First-principles data

Q: What does r2SCAN + transition-state theory give for interstitial H in a non-crystalline In-Ga-Sn mixed oxide (In:Ga:Sn = 4:1:1 by moles of metal) (N = 155 atoms, sample 2) (remark: a learned potential made the glass; the activation energy is too high, to judge by measurements on In-Ga-Zn oxides)?
A: The activation energy of the defect's diffusivity (charge +1, 100 to 400 °C) is 1.13 eV and the log10 of the diffusivity's Arrhenius prefactor in cm²/s (charge +1, 100 to 400 °C) is -2.1.

Q: What does HISS + transition-state theory with r2SCAN prefactors give for interstitial H in a non-crystalline In-Ga-Zn mixed oxide (In:Ga:Zn = 1:2:1 by moles of metal) (N = 171 atoms, sample 8) (remark: a learned potential made the glass; the activation energy is too high, to judge by measurements)?
A: The activation energy of the defect's diffusivity (charge +1, 100 to 400 °C) is 1.52 eV and the log10 of the diffusivity's Arrhenius prefactor in cm²/s (charge +1, 100 to 400 °C) is -1.1.